Calculated properties

Calculations on SiH4* → SiH3* + H* on Mo(110) precovered with 1.7 (CH3)3CN/nm² (1.75 nm² of surface per periodic cell) with r²SCAN+rVV10//rev-vdW-DF2 (remark: the same calculation in rev-vdW-DF2 missed its lab check on clean surfaces' barriers; an adsorbed state may be short-lived; it may split as it lands; no saddle was found on the path) yield an energy of the proposed path's top above the adsorbed reactant of 0.00 eV.
Calculations on the reaction Ru(cyclo[CH2CHCHCHCHCH])(cymene)* → Ru(cymene)* + cyclo[CH2CHCHCHCHCH]* on Ru(0001) (cymene: p-cymene) with r²SCAN+rVV10//rev-vdW-DF2 (remark: the same calculation in rev-vdW-DF2 missed its lab check; the barrier may be far too high, as the path may not begin at the reactant's lowest pose; no saddle, as the path falls straight to the products) yield an energy of the proposed path's top above the adsorbed reactant of 1.23 eV.